Simulation summary

[RPBE] diffusion of the Al vacancy along the Σ5 (310)[001] symmetric tilt grain boundary in L12 Al3Sc (remark: not checked against measurements): ΔE_seg (reference: same defect in bulk Al3Sc, negative = segregation favored) = -0.93 eV